DFT results

compound, symmetry, case, functional, remark, result
"bare Cu(111) versus 4H-SiC(0001), with one H on each top Si atom", -, "initial uptake of HfCl4 with no inhibitor, precursor pressure of 10 Pa", transition-state theory on optB88-vdW//r²SCAN+rVV10 (no better than guessing on published processes), "r2SCAN+rVV10 missed its lab check on sticking probabilities; first steps on ideal surfaces, not a film's selectivity; the limits are for a further step that takes 1 s or no time; this approach missed its lab check on selectivity", lower limit of log10 of the uptake rate on Cu(111) over that on H-terminated SiC (150 °C) 11.3; lower limit of log10 of the uptake rate on Cu(111) over that on H-terminated SiC (250 °C) 6.9; lower limit of log10 of the uptake rate on Cu(111) over that on H-terminated SiC (350 °C) 3.9; upper limit of log10 of the uptake rate on Cu(111) over that on H-terminated SiC (150 °C) 33.3; upper limit of log10 of the uptake rate on Cu(111) over that on H-terminated SiC (250 °C) 27.8; upper limit of log10 of the uptake rate on Cu(111) over that on H-terminated SiC (350 °C) 24.0
aqueous cleavage of the Hf-O bond of Hf(OH)3-OTi(OH)3 (a cluster model of doped or mixed HfO2) by H3PO4, -, "3 additional explicit water molecules, 1 M etchant, pathway in which the metal first binds the incoming group", ωB97M-V/SMD//B3LYP-D4, "this method missed its lab check; the metal has fewer neighbors than in many solids, so may react far more easily than its film; the metal may hold too few waters; ωB97M-V's barriers on metals are below measured ones; forms with a further bridge, which can be much lower, were left out", gas-phase electronic component of the free-energy barrier at 25 °C 120.1 kJ mol⁻¹; continuum solvation component of the Gibbs free energy barrier at 25 °C -38.5 kJ mol⁻¹; ZPE contribution to ΔG‡ at 25 °C 0.7 kJ mol⁻¹; thermal enthalpy component of the free energy barrier at 25 °C -4.1 kJ mol⁻¹; activation entropy term −TΔS‡ at 25 °C 7.6 kJ mol⁻¹
the reaction C2* → 2 C* on Si-terminated tetragonal MoSi2(112), -, -, RPBE//rev-vdW-DF2, the surface itself rearranges; a much lower path may exist, activation barrier relative to the adsorbed reactant 2.08 eV
clean tungsten (110) surface, -, "tricarbonyl(trimethylenemethane)ruthenium adsorbed on a full inhibitor layer of aniline (bound by aniline → C6H6N* + ½ H2; 2.0 per nm²), surface cell area 1.48 nm²", r²SCAN+rVV10, the adsorbed molecule has taken so much charge that it has all but reacted, "closest C···W contact, C of the molecule to W of the surface 2.14 Å; Ru height of the precursor above the pristine layer's top heavy atom 0.0 Å; adsorbate net charge from Bader analysis -3.40 e"
a-Si3N4 slab terminated by NH2 (4.3 nm⁻²) and NH (4.3 nm⁻²), -, "reaction Mo(CO)6 → Mo(CO)5* + CO at a full inhibitor layer of butylamine (bound by BuNH2 → C4H11N*; 1.7 per nm²), surface cell area 1.16 nm², p = 10 Pa", transition-state theory on r²SCAN+rVV10, not checked against measurements; its edge-sharing tetrahedra may be unusually reactive; one patch of a glass that a learned potential made; the reference layer relaxed to a lower form; the slab has a lower form; with estimated vibrations, "log10 of the site-normalised net rate (s⁻¹) at 150 °C, parallel reactions not considered -6.4; log10 of the site-normalised net rate (s⁻¹) at 250 °C, parallel reactions not considered -5.2; log10 of the site-normalised net rate (s⁻¹) at 350 °C, parallel reactions not considered -4.4"
a-InGaO (In:Ga = 2:1), -, "In atom (bonded to 6 O; 2.69 Å from the defect) at interstitial H (charge +1; as a hydroxyl; nearest metals Ga at 2.5 Å, Ga at 2.6 Å, In at 2.7 Å, In at 2.8 Å and In at 2.9 Å)", LAK on r²SCAN geometries, "such values missed their lab check, which had only other elements; a learned potential made the glass", ¹¹⁵In NQCC (C_Q) 267 MHz
amorphous HfO2 with 6.7 OH per 100 Å² of surface, -, "reaction O-H* + HfCp(NMe2)3 → O-Hf(C5H5)(NMe2)2* + HNMe2 (HfCp(NMe2)3 = (cyclopentadienyl)tris(dimethylamido)hafnium) at a full inhibitor layer of acetic acid (bound by AcOH + OH* → C2H3O2* + H2O; 6.7 per nm²), less one molecule per cell,, surface cell area 1.19 nm²", ωB97M-V//r²SCAN+rVV10, "not checked against measurements; a surface atom is drawn up, over an unknown barrier; from a constrained structure, not a true saddle; one patch of a glass that a learned potential made; the top may be a constrained point on the way into the layer", "ΔETS (vs. separated reactants) 1.65 eV; transition-state destabilization by the inhibitor (positive if raised), inhibited minus uninhibited surface at their respective best sites 3.46 eV"
ZrO2 (polar orthorhombic Pca2₁) doped with Ga on 6.25% of the cation sublattice and charge-balanced by vacancies on 1.56% of O sites, -, "(001) film with εxx = εyy = +1% in the film plane, one quasirandom Zr30Ga2O63 supercell, monodomain, index 1 for the long axis, index 3 for the polarization direction relative to fluorite", PBEsol, not checked against measurements, "piezoelectric modulus d33,f of a laterally clamped film along the surface normal -4.46 pm/V"
amorphous oxide with a metal composition of In:Ga:Zn = 5:1:3, -, "O atom (of a hydroxyl; neighbours In at 2.16 Å (which has 6 O), In at 2.17 Å (6 O), In at 2.38 Å (5 O); H at 1.003 Å; 1.0 Å from the defect) at interstitial H (charge +1; as a hydroxyl; nearest metals Zn at 2.4 Å, In at 2.7 Å, In at 2.9 Å, In at 2.9 Å and In at 2.9 Å)", LAK ΔSCF on r²SCAN geometries, "a learned potential made the glass; includes a lasting rearrangement of the glass; without the cell's charged background, about 0.2 eV higher per unit of positive charge", O 1s XPS binding energy shift vs. the mean over O atoms in the defect-free film 0.81 eV
Ru(0001)-(2×2) with 0.25 ML of O in hcp sites, -, "surface Ru atom (bonded to O and 9 Ru, and to O of the adsorbate; 1.1 Å below the adsorbate-free surface's top heavy atom; one of 2 alike) beside intact adsorbed O2, areal coverage of 0.99 per square nanometer", RPBE ΔSCF on r²SCAN+rVV10 geometries, "at best metastable, as a reacted form is lower", BE(Ru 3d5/2) relative to the Fermi edge with single-line experimental calibration 280.23 eV; Ru 3d5/2 binding energy shift relative to the substrate peak 0.23 eV
the gas-phase dissociative electron attachment e⁻ + VO(OH)3 → V(OH)3 + O⁻, -, -, B2GP-PLYP-D3(BJ)//ωB97X-D3(BJ), not checked against measurements, thermodynamic threshold energy at 0 K 5.41 eV
8-layer 3R-WSe2 (AbA BcB CaC AbA BcB CaC AbA BcB), -, "site order: bottom to top, uppercase = anion", rev-vdW-DF2 with spin-orbit coupling, not checked against measurements, fraction of the CBM state localized on layer 3 from the bottom 24 %; fraction of the CBM state localized on layer 4 from the bottom 9 %; fraction of the CBM state localized on layer 5 from the bottom 2 %; fraction of the CBM state localized on layer 6 from the bottom 0.00 %; fraction of the CBM state localized on layer 7 from the bottom 0.00 %; fraction of the CBM state localized on layer 8 from the bottom 0.00 %
"NiSi(010) (clean surface, Pnma indexing, b = shortest axis)", -, "C atom (bonded to 3 H and Si; one of 3 alike) of intact adsorbed SiMe3Cl, areal coverage of 0.89 per square nanometer", r²SCAN on r²SCAN+rVV10 geometries, "the thin slab distorts; the surface is metastable, as it has a lower form; at best metastable, as a reacted form is lower; the hole is probably overscreened in this small cell", q_Bader(C) with the core hole (hole charge included) -1.44 e; gain in QTAIM electron population of the adsorbate due to the core hole (exaggerates the charge transfer) 0.28
perovskite-structured LaAlO3, -, "biaxially strained (110) film, ε = +2%, space group C2/c", r²SCAN+rVV10, not checked against measurements, "strain-induced energy change ΔE from the zero-stress state 55.4 meV per formula unit; average biaxial stress (+ tensile, − compressive) 8.1 GPa"
gas-phase dissociative attachment (e + Y(OH)2 → OH⁻ + Y(OH)), -, -, CCSD(T)//ωB97X-D3(BJ), not checked against measurements, thermodynamic threshold energy at 0 K 3.08 eV
"freestanding Hf0.5Zr0.5O2 membrane with (112) faces and 8 cation layers, derived from the tetragonal P42/nmc polymorph", -, "bare slab biaxially strained by +3%, Hf and Zr on alternating cation planes, indices based on a 3.6 × 3.6 × 5.2 Å unit cell", r²SCAN+rVV10, not checked against measurements, "xx component of the bulk stress tensor at equal strain (x along the 5.21 Å in-plane cell vector, positive for tension) 11.76 GPa; σ22 for bulk material strained to match the film (axis 2 in-plane and perpendicular to the 5.21 Å cell edge, tension positive) 1.30 GPa; magnitude of the in-plane shear stress along the 5.21 Å cell edge in the bulk crystal at the same strain 0.05 GPa"
Os, P63/mmc, "1/3[1-100](0001) slip, εxx = εyy = −2%, with x and y in the plane", r2SCAN, -, magnitude of the slip displacement vector 1.549 Å
"free-standing ZrO2 slab (parent phase: polar orthorhombic Pca21, orientation: (001), cation layers: 6)", -, "slab at -3% equibiaxial strain, polar axis along [001], coverage of 1 OH⁻ (positive face) and 1 H⁺ (negative face) per 25 Å²", r²SCAN+rVV10, "not checked against measurements; rough, as the bare film leaves this phase", "reaction energy relative to the bare film per pair of charges added to the surfaces, with uptake of H2O (negative if favorable) -0.421 eV"
melt-quenched TiN film of about 15 Å thickness between two fcc Ir(111) crystals, -, "lowest in energy of 3 small cells sampled, bottom-to-top listing, close-packed rows in parallel, both electrodes aligned", PBEsol, the same calculation in r2SCAN missed its lab check; a learned potential made the glass, "lowest unrelaxed work of separation among the cuts 4.33 J/m^2; relaxed W_sep at the weakest rigid cut 3.74 J/m^2; unrelaxed separation work between the underlying Ir and the TiN 5.60 J/m^2; W_sep (rigid), TiN to upper Ir 4.70 J/m^2"
the reaction TiH(NH2)F* → TiH(NH2)* + F* on N/Ti-terminated TiN(100), -, -, harmonic transition-state theory on rev-vdW-DF2, this method missed its lab check on barriers, "log10(kf/s⁻¹) at 200 °C -4.2; log10(kf/s⁻¹) at 300 °C -1.3; log10(kf/s⁻¹) at 400 °C 0.7; 300 °C reverse rate constant per site at unit coverages, log10(k/s⁻¹) 7.5"
anatase TiO2 with 1 Be for Ti and 2 Sb for Ti in 8 formula units, -, "lowest arrangement found, stress-free, space group P1, the ideal anatase cell's axes a ≤ b", PBEsol, the same calculation in r2SCAN+rVV10 missed its lab check, soft TO mode frequency for E ∥ a 283 cm⁻¹; soft-mode frequency along the b axis 97 cm⁻¹; frequency of the c-polarised soft phonon 256 cm⁻¹; soft-mode fraction of the ionic dielectric constant along a 0.13; soft-mode fraction of the ionic dielectric constant along b 0.12; ratio of the soft-mode dielectric strength to the ionic permittivity along c 0.11
wurtzite AlN, P63mc, "O on N's site next to Zr on Al's site, charge 0, Cs symmetry, atom: the defect's O, with 3 Al and 1 Zr as neighbours", r2SCAN, the ground state's spin is unsure, highest single-atom vibrational wavenumber with all other atoms frozen 618 cm⁻¹; Einstein-oscillator wavenumber ν̃_E for one atom vibrating along its second-stiffest axis in an otherwise rigid lattice 530 cm⁻¹; Einstein wavenumber along the softest principal axis (all other atoms fixed) 358 cm⁻¹
amorphous In-Zn oxide (In:Zn = 1:1), -, "O atom (bonded to 1 In and 3 Zn; 3.42 Å from the defect) at interstitial H (charge -1; as a hydroxyl; nearest metals Zn at 2.4 Å, Zn at 2.4 Å, Zn at 2.5 Å, In at 2.7 Å and In at 3.0 Å)", r2SCAN, "such values missed their lab check; a learned potential made the glass; it may ionize in a larger cell; metals trap two of the electrons, and in HSE06 such forms are almost never as stable as charge +1; the sign means little, as η is near 1", nuclear quadrupole coupling constant C_Q of ¹⁷O 0.95 MHz; asymmetry parameter η of the electric field gradient tensor 0.94
"H/Si(111) (1 ML, one H on each top Si)", -, "N atom (in N2, which has no bond to the surface; bonded to N; one of 2 alike) of reacted N2O (split into N2 (with no bond to the surface) and O (on Si)), areal coverage of 0.87 per square nanometer", r²SCAN ΔSCF on r²SCAN+rVV10 geometries, not checked against measurements; other products may be lower, N 1s core-level shift in the initial-state approximation (referenced to N bonded to N in gas-phase N2O) 0.04 eV